DFT results

| Formula | Symmetry | Functional | Result |
|---|---|---|---|
| Cs3LuCl6 | I4/m | an optimally tuned hybrid (PBE-based) | tuned short-range exact-exchange admixture 47.1 %; Wannier spread Ω of the orbital used for tuning 1.60 Å² |
| double perovskite Cs<sub>2</sub>AgInF<sub>6</sub> | - | hybrid DFT (HSE06) | ΔH<sub>f</sub> -2.5 eV per atom |
| Th<sub>2</sub>N<sub>2</sub>Te | #164 | DFT (r2SCAN) | ΔH<sub>f</sub> -2.0 eV per atom |
| CsCoO2 | Cc | r²SCAN+U | computed energy gap 1.7 eV |